DFT results

| crystal | symmetry | system | theory | result | lab value |
|---|---|---|---|---|---|
| ordered W0.5Mo0.5S1.75Te0.25 | P3m1, #156 | Cl at the S position (Cl_S) (site 5 of 7), site fraction 1/21 | r2SCAN+D3(BJ) | a 3.217 Å; c 25.12 Å; ⟨d_NN⟩ (dopant site, 3-fold coordination) 2.530 Å; relative change in volume per atom 0.146 % | - |
| HfZrO4 | Pc | - | DFT-PBEsol | a 5.053 Å; cell parameter along the b axis 5.032 Å; c 5.238 Å; density 8.321 g/cm^3; average distance from each atom to its closest neighbor 2.064 Å; ∠(a, c) of the conventional cell 90.20 ° | - |
| manganese bismuth | P63/mmc, #194 | - | DFT-PBE | a 4.303 Å; c 5.738 Å; density 9.526 g/cm^3; average distance from each atom to its closest neighbor 2.869 Å; minimum interatomic distance 2.869 Å | a = 4.309, c = 6.132 Å (NiAs type), density = 9040 kg/m³ (NiAs type) |
| Al2NiCo | P4/mmm, #123 | Ga at the Co position (Ga_Co), site fraction 1/8 | DFT-PBEsol | a 2.868 Å; c 5.707 Å; ⟨d_NN⟩ (dopant site, 8-fold coordination) 2.557 Å; relative change in volume per atom 2.019 % | - |
| cesium tetrabromopalladate(II) | P4/mmm, #123 | S at the Br position (S_Br), site fraction 1/16 | DFT-PBEsol | a 7.632 Å; c 4.866 Å; mean distance between the dopant and the closest atom 2.187 Å; relative change in volume per atom -0.690 % | - |
| CuPt-ordered InP0.5As0.5 | - | - | DFT (r2SCAN) | a 4.244 Å; c 20.81 Å | - |
| In2NAs | P3m1, #156 | - | DFT-PBEsol | a 3.864 Å; c 6.568 Å | - |
| Al3Pd4Ge | R3, #146 | - | DFT-PBE | a 6.987 Å; c 8.501 Å | - |
| ScCl3 | R-3 | Zr substituting for Sc, 25% Zr | r2SCAN+D3(BJ) | a 6.323 Å; c 17.64 Å; ⟨d_NN⟩ (dopant site, 6-fold coordination) 2.524 Å; relative change in volume per atom -0.346 % | - |
| B11 ZrAg | P4/nmm | In substituting for Ag, 1 in 16 | DFT (r2SCAN) | a 3.492 Å; c 6.618 Å; ⟨d_NN⟩ (dopant site, 14-fold coordination) 3.162 Å; relative change in volume per atom 0.847 % | - |
| In2Pt8As | P4/mmm, #123 | Ag at the Pt position (Ag_Pt) (site 3 of 3), dopant: Ag, 12.5% | DFT (r2SCAN) | a 4.059 Å; c 11.05 Å; ⟨d_NN⟩ (dopant site, 12-fold coordination) 2.863 Å; relative change in volume per atom 1.007 % | - |
| rock-salt PbSe | Fm-3m | Ag substituting for Pb, 6.25% Ag | DFT-PBE | a 6.173 Å; ⟨d_NN⟩ (dopant site, 6-fold coordination) 3.000 Å; relative change in volume per atom -2.142 % | - |